{"compound": "InGaZnO4 quenched into the amorphous state at 3 K ps⁻¹", "system": "O atom (bonded to 2 In and 1 Ga; to 2 In, 1 Ga and 1 Zn without the defect; 2.49 Å from the defect) at an O vacancy (charge +2; the missing O was bonded to 1 In, 2 Ga and 1 Zn; nearest metals In at 2.2 Å, Zn at 2.4 Å, Ga at 2.5 Å, Ga at 2.8 Å and In at 3.1 Å)", "method": "LAK on r²SCAN geometries", "remark": "such values missed their lab check; a learned potential made the glass", "¹⁷O C_Q [MHz]": 4.42}